Computed values

crystal, space group, case, theory, remark, result
Cu2Al, I41/amd, -, DFT (r2SCAN), -, a 3.651 angstrom; unit-cell edge length c 22.27 angstrom; ρ_calc 6.893 g/cm³; mean NN distance 2.556 angstrom; min. internuclear distance 2.544 angstrom
2H delafossite silver aluminate, -, "Pt on the Al site, on 1 of 8 sublattice sites", BLYP, doubtful, M_tot per cell 0.000 μ_B; largest on-site spin moment 0.000 μ_B